DFT results

HSE06 predicts that rhombohedral SSn2Te3 (R-3m, rhombohedral) has a computed band gap of 0.00 eV.
PBE gives GeZnTe2 (R-3m) a density of 6.415 g/cm³, a mean distance to the nearest neighbour of 2.923 Å, a lattice constant a of 4.173 Å, a lattice constant c of 20.25 Å and a mean distance from the Ge site to its 6 nearest neighbours of 2.979 Å.
PBEsol gives tetragonal HfO9Sr3Zr2 (P4/mmm, tetragonal) a volume of 14.0 Å³/atom.
PBE gives GeSi5C6 (P31m) a hole mass (harmonic mean over directions) of 0.659 m_e.
PBEsol gives monoclinic B8CrFe (P2/m, monoclinic) (under uniaxial strain of +1.5% in the [100] direction) a volume of 7.2 Å³/atom.
HSE06@PBE predicts that orthorhombic GeN2Zn has a computed band gap of 2.99 eV. Experimentally, GeN2Zn (Pna21) has a band gap of 3.4 eV (direct).
MACE-MPA-0 (machine-learned potential) predicts that cubic RuSi (P213, cubic) (constrained to the CoSi lattice) has a shear modulus (Hill average) of 206.9 GPa, a Young's modulus (Hill average) of 541.0 GPa, an elastic constant C11 of 720.5 GPa, an elastic constant C12 of 341.4 GPa and an elastic constant C44 of 219.4 GPa.
r²SCAN predicts that rhombohedral Ga3In2P5 (R3m, rhombohedral) has a computed smallest direct gap of 1.200 eV. In the lab, Ga0.6In0.4P (alloy, F-43m) shows an optical gap of 1.85 eV (approximate, 3.5-4 nm film made by ion implantation on GaP(111), optical absorption).